{"compound": "CaPbS2", "space_group": "No. 123", "method": "WC", "remark": "doubtful: it includes the strain energy of another functional's geometry", "mixing enthalpy with respect to Fm-3m CaS and Fm-3m PbS [meV atom⁻¹]": 15.57}